BaSbO2Cl (Cmcm, no. 63), S substitutional on Cl (S_Cl) | r2SCAN with HSE06 band edges | emission width at 300 K (electron capture at charge 0) 0.52 eV
AgGaSiS4 (I-4, no. 82), Sn substitutional on Ga (Sn_Ga) | r2SCAN with HSE06 band edges | emission width at 300 K (hole capture at charge 0) 0.44 eV
Ba2InGaO5 (Imma), Mg on In's site | r2SCAN with HSE06 band edges (remark: further charges may be stable) | emission width at 300 K (electron capture at charge 0) 0.57 eV
α-BaSn(PO4)2, H interstitial (H_i) | r2SCAN with HSE06 band edges | emission width at 300 K (hole capture at charge -1) 0.82 eV
Ca5(BO3)3F (Cm, no. 8), S substitutional on F (S_F) | r2SCAN with HSE06 band edges | emission width at 300 K (electron capture at charge 0) 0.67 eV
Mg2GeSiN4 (Pmn21), Al on Si's site | r2SCAN with HSE06 band edges (remark: further charges may be stable) | emission width at 300 K (electron capture at charge 0) 0.51 eV
indium niobate (C2/m, no. 12), F substitutional on O (F_O), site 4i at 0.13 0 0.99 | r2SCAN with HSE06 band edges (remark: further charges may be stable) | emission width at 300 K (hole capture at charge 0) 0.57 eV
brookite titanium dioxide, C substitutional on O (C_O), site 8c at 0.18 0.51 0.35 | r2SCAN with HSE06 band edges (remark: further charges may be stable) | emission width at 300 K (hole capture at charge -2) 0.56 eV
BeCdGe2P4 (I-4), Pm on Cd's site | r2SCAN with HSE06 band edges | emission width at 300 K (hole capture at charge -1) 0.31 eV
ZrO2 (P42/nmc), interstitial Zr | hybrid DFT (HSE06) (remark: further charges may be stable) | emission width at 300 K (hole capture at charge +3) 0.58 eV
NaBaP3O9 (P212121, no. 19), Cl substitutional on O (Cl_O), site 4a at 0.01 0.06 0.93 | r2SCAN with HSE06 band edges | emission width at 300 K (hole capture at charge -1) 0.84 eV
Lu2Ti4O11 (C2/c), Al on Ti's site, site 8f at 0.03 0.48 0.4 | r2SCAN with HSE06 band edges (remark: further charges may be stable) | emission width at 300 K (electron capture at charge 0) 0.72 eV